DFT results

r²SCAN+rVV10 predicts that an N atom (in C16H42N4Zr; bonded to H, 2 C and Zr; donating an H bond to O) of reacted Zr(NEt2)4 (turned into C16H42N4Zr (with H2 from the slab, on O)) on OH-terminated α-cristobalite SiO$_{2}$(101) bearing 4.9 single Si–OH groups per square nanometer (coverage 0.61 per nm²) (remark: other products may be lower) has a r(N-H) of 1.07 Å, a r(N-C) of 1.49 Å, a r(N-Zr) of 2.32 Å, a H···O hydrogen-bond length (as donor) of 1.60 Å and a height above the topmost non-hydrogen atom of the adsorbate-free surface of 1.9 Å.

r²SCAN+rVV10 predicts that a surface N atom (bonded to H and Si, and to Si of the adsorbate; donating an H bond to N; level with the adsorbate-free surface's top heavy atom) beside the adsorbed product of the step N-Si(SiCl3)Cl2* + NH3 → N-Si(SiCl3)Cl(NH2)* + HCl (earlier: Si2Cl6 binds at N-H and loses Cl as HCl; SiCl3 = trichlorosilyl) on β-Si$_{3}$N$_{4}$(0001) (6.0 NH$_{2}$/nm², 6.0 NH/nm²) (coverage 0.67 per nm²) (remark: the product may have lower forms) has a r(N-H) of 1.03 Å, a r(N-Si) of 1.75 Å, a bond length between surface N and adsorbate Si of 1.69 Å and a H···N hydrogen-bond length (as donor) of 1.92 Å.

r²SCAN+rVV10 gives an N atom (in C7H20NSi, which has no bond to the surface; bonded to H, 2 C and Si) of reacted SiMe3(NEt2) (turned into C7H20NSi (with H from the slab, with no bond to the surface)) on H-covered Ru(0001) (θ = 1 ML, fcc sites) (coverage 0.99 per nm²) (remark: other products may be lower) a r(N-H) of 1.05 Å, a r(N-C) of 1.51 Å, a r(N-Si) of 1.88 Å and a height above the topmost non-hydrogen atom of the adsorbate-free surface of 3.5 Å.

r²SCAN+rVV10 predicts that an N atom (bonded to 2 H and N; donating an H bond to O) of intact adsorbed N2H4 on Ir(111)-(2×2)-O (θ = 1/4, fcc sites) (coverage 0.98 per nm²) has a r(N-H) of 1.02 Å, a r(N-N) of 1.44 Å, a H···O hydrogen-bond length (as donor) of 2.08 Å and a height above the topmost non-hydrogen atom of the adsorbate-free surface of 1.8 Å.